First-principles data

crystal  functional  remark  result
surface dissociation step C2H2(ad) → 2 CH(ad) on nickel(111)  optB88-vdW//rev-vdW-DF2  the same calculation in rev-vdW-DF2 missed its lab check  activation barrier from the adsorbed reactant 1.07 eV; energy of the transition state relative to the gas-phase reactant -1.58 eV
CNH* → CN* + H* on Mo(110)  r²SCAN+rVV10//rev-vdW-DF2  the same calculation in rev-vdW-DF2 missed its lab check  activation barrier from the adsorbed reactant 0.99 eV